AuAgBi4 [P4/mmm] was studied in HSE (remark: doubtful: the k-mesh, or the interpolation on it, may be too coarse), where its DOS within ~0.2 eV of EF equals 0.366 states/eV per atom.